{"compound": "Ti7Pt8ZnSi8", "space_group": "F-43m, cubic", "method": "DFT-r2SCAN", "bulk elastic modulus [GPa]": 175}
{"compound": "Sr3Po2Br2", "space_group": "R-3m, rhombohedral", "method": "r²SCAN+rVV10", "bulk elastic modulus [GPa]": 20}
{"compound": "Sc6Nb3C8", "space_group": "P-1", "method": "DFT-r2SCAN", "bulk elastic modulus [GPa]": 180}
{"compound": "Cs4Rb2MgV2PoO8", "space_group": "P-3m1", "method": "DFT-r2SCAN", "bulk elastic modulus [GPa]": 27}
{"compound": "LiNbF6", "space_group": "R-3", "method": "r²SCAN+rVV10", "bulk elastic modulus [GPa]": 21}
{"compound": "Ba7ZnFe8As16O44", "space_group": "Pm, monoclinic", "method": "r²SCAN+U", "bulk elastic modulus [GPa]": 64}
{"compound": "CuMo2SbO8", "space_group": "C2/c, monoclinic", "method": "DFT-r2SCAN", "bulk elastic modulus [GPa]": 75}
{"compound": "MnFe3Al4", "space_group": "I4/mmm, tetragonal", "method": "DFT-r2SCAN", "bulk elastic modulus [GPa]": 117}
{"compound": "LiLuO2", "space_group": "I4_1/amd, tetragonal", "method": "DFT-r2SCAN", "bulk elastic modulus [GPa]": 112}
{"compound": "GeMoO4", "space_group": "P2_12_12, orthorhombic", "method": "r²SCAN+U", "bulk elastic modulus [GPa]": 242}
{"compound": "PtCd", "space_group": "P4/mmm", "method": "DFT-r2SCAN", "bulk elastic modulus [GPa]": 159}
{"compound": "Ca3P2", "space_group": "C2/m, monoclinic", "method": "DFT-r2SCAN", "bulk elastic modulus [GPa]": 44}
{"compound": "Ba2Sr2AuBi2", "space_group": "R-3m", "method": "r²SCAN+rVV10", "bulk elastic modulus [GPa]": 31}
{"compound": "monoclinic Cu2GeS3", "space_group": "Cc, monoclinic", "method": "r²SCAN+rVV10", "bulk elastic modulus [GPa]": 86}
{"compound": "Nb3AsS3", "space_group": "P6_3/m, hexagonal", "method": "r²SCAN+rVV10", "bulk elastic modulus [GPa]": 97}
{"compound": "Ba5In3HfNb3O18", "space_group": "C2/m, monoclinic", "method": "DFT-r2SCAN", "bulk elastic modulus [GPa]": 161}
{"compound": "SrYAgS3", "space_group": "C2/m, monoclinic", "method": "DFT-r2SCAN", "bulk elastic modulus [GPa]": 64}
{"compound": "MgWOsZn", "space_group": "F-43m, cubic", "method": "DFT-r2SCAN", "bulk elastic modulus [GPa]": 205}
{"compound": "N-wollastonite (YSiO2N)", "space_group": "C2/c, monoclinic", "method": "DFT-r2SCAN", "bulk elastic modulus [GPa]": 133}
{"compound": "NiPd3Cu2In2", "space_group": "C2/m", "method": "DFT-r2SCAN", "bulk elastic modulus [GPa]": 154}
{"compound": "D022 VAl3", "method": "r²SCAN+rVV10", "bulk elastic modulus [GPa]": 134}
{"compound": "In5Ga3N8", "space_group": "P-4, tetragonal", "method": "DFT-r2SCAN", "bulk elastic modulus [GPa]": 159}
{"compound": "Co8Ir15Zn9", "space_group": "P3m1", "method": "DFT-r2SCAN", "bulk elastic modulus [GPa]": 245}
{"compound": "La5Ni2Si3", "space_group": "P63/m", "method": "DFT-r2SCAN", "bulk elastic modulus [GPa]": 61}
{"compound": "Y2InN", "space_group": "Cmcm", "method": "DFT-r2SCAN", "bulk elastic modulus [GPa]": 92}
{"compound": "SrBi12Sc10ZrO36", "space_group": "P1, triclinic", "method": "DFT-r2SCAN", "bulk elastic modulus [GPa]": 93}
{"compound": "Cr(HF2)3", "space_group": "R-3, rhombohedral", "method": "r²SCAN+U+rVV10", "bulk elastic modulus [GPa]": 18}
{"compound": "Mo2Ni3Ge", "space_group": "P6_3/mmc, hexagonal", "method": "DFT-r2SCAN", "bulk elastic modulus [GPa]": 248}
{"compound": "LiMg6InS8", "space_group": "Fm-3m, cubic", "method": "DFT-r2SCAN", "bulk elastic modulus [GPa]": 74}
{"compound": "MoO3", "space_group": "R-3", "method": "r²SCAN+U", "bulk elastic modulus [GPa]": 36}
{"compound": "Bi2O2(SO4)", "space_group": "C2/c, monoclinic", "method": "DFT-r2SCAN", "bulk elastic modulus [GPa]": 92}
{"compound": "MgBeSiC2", "space_group": "P3m1", "method": "DFT-r2SCAN", "bulk elastic modulus [GPa]": 167}